compound  space group  case  method  volume [Å³/atom]
AgCu2Al  R3m  -  r2SCAN meta-GGA  13.7
Co<sub>6</sub>Fe<sub>7</sub>Ni  P2/m, #10  -0.5% biaxial strain in the (001) plane  PET-OMat-S (machine-learned potential)  11.4